Computed values

Task: estimate the r2SCAN ΔSCF result for an In atom (neighbours O at 2.15, 2.18, 2.18, 2.26 and 2.30 Å; H at 1.89 Å; nearest metal Ga at 3.02 Å; 1.89 Å from the defect) at interstitial H (charge -1; as H on metal; nearest metals In at 1.9 Å, In at 1.9 Å, Ga at 2.8 Å, Ga at 2.8 Å and Zn at 3.2 Å) in amorphous InGaZnO4 (remark: not checked against measurements; a learned potential made the glass; usually not the lowest form at this charge; includes a lasting rearrangement of the glass; without the cell's charged background, about 0.2 eV higher per unit of positive charge).
Answer: core-level In 3d binding-energy shift (relative to its element's mean in the defect-free film) 0.07 eV